Simulation summary

compound & symmetry & system & method & result \\
\hline
cubic Mn$_2$CoSn & No. 216 & - & LDA (VWN) & mean density of states in a window of roughly ±0.2 eV centred on E$_F$ 1.465 states/eV per atom; ⟨v$_F$⟩ 1.969 10⁵ m/s; spin polarisation near the Fermi level -57.78 %; largest local magnetic moment (spin contribution) 3.125 Bohr magnetons \\
SnGe & Pmna & +2% uniaxial strain along [010] & MS-B86bl & mean density of states in a window of roughly ±0.2 eV centred on E$_F$ 0.095 states/eV per atom \\